Simulation summary

According to r2SCAN, tetragonal EuWO₂N [P4/mmm, #123] has a maximum atomic magnetic moment μ_max of 6.73 μ_B, a volume magnetization μ0M of 1.28 T, a Fermi-level spin polarization magnitude of 37 % and a magnetic energy difference ΔE = E_other − EFM (lowest-energy other order) of 4 meV per magnetic atom.
At the r2SCAN level, RbRu2O5F [I41md] shows a maximum atomic magnetic moment μ_max of 1.16 μ_B, a volume magnetization μ0M of 0.00 T and a magnetic energy difference ΔE = E_other − EFM (lowest-energy other order) of -192 meV per magnetic atom.
At the r²SCAN+U+rVV10 level, orthorhombic Tl₅CrCl₈ [Cmmm, #65] shows a maximum atomic magnetic moment μ_max of 2.73 μ_B, a volume magnetization μ0M of 0.00 T and a magnetic energy difference ΔE = E_other − EFM (lowest-energy other order) of -1 meV per magnetic atom.
At the r2SCAN level, orthorhombic V₂Sb [Pmmn, #59] shows a maximum atomic magnetic moment μ_max of 2.11 μ_B, a volume magnetization μ0M of 0.00 T and a Fermi-level spin polarization magnitude of 0.0 %.